{"compound": "Zr3Cu5", "space_group": "C2/c", "method": "r2SCAN meta-GGA", "calculated band gap [eV]": 0.0}
{"compound": "Hf₁₃Pd₅Ag₂", "space_group": "No. 123", "method": "r2SCAN meta-GGA", "remark": "the magnetic order is undecided", "net magnetization [μB/atom]": 0.0}
{"compound": "Cs₆CdTl₆Sn₆", "space_group": "No. 148", "method": "r2SCAN meta-GGA", "calculated band gap [eV]": 1.0}
{"compound": "antifluorite rubidium oxide(1 1 1) surface", "method": "r2SCAN meta-GGA", "IP [eV]": 1.7}
{"compound": "MoTe", "space_group": "P-1", "method": "r2SCAN+rVV10", "maximum local magnetic moment [μ_B]": 0.57, "net magnetization [T]": 0.00, "magnitude of the spin polarization at the Fermi level [%]": 0.00, "FM stabilisation energy against the most favourable competing order [meV per magnetic atom]": -56}
{"compound": "La₂Th₂Pu", "space_group": "No. 166", "method": "r2SCAN meta-GGA", "modulus of elasticity in shear [GPa]": 26.6, "elastic modulus (E) [GPa]": 62}
{"compound": "Cu₄SnTe₄", "space_group": "No. 160", "method": "r2SCAN+rVV10", "average volume per atom [Å³/atom]": 25}
{"compound": "ZnSn₂SiO₅", "space_group": "No. 4", "method": "r2SCAN+rVV10", "ΔHf [eV atom⁻¹]": -2.0}
{"compound": "Ba₅Zr₂P₃", "space_group": "No. 14", "method": "r2SCAN meta-GGA", "net magnetization [μB/atom]": 0.0}
{"compound": "Mn₆CoIr", "space_group": "No. 139", "method": "r2SCAN meta-GGA", "maximum local magnetic moment [μ_B]": 3.78, "net magnetization [T]": 0.87, "magnitude of the spin polarization at the Fermi level [%]": 49, "FM stabilisation energy against the most favourable competing order [meV per magnetic atom]": -238}
{"compound": "Hg₂Zn₃Te₅", "space_group": "No. 5", "method": "r2SCAN meta-GGA", "ΔHf [eV atom⁻¹]": -0.4}
{"compound": "ZrNb₂Fe₅", "space_group": "No. 160", "method": "r2SCAN meta-GGA", "net magnetization [μB/atom]": 1.3}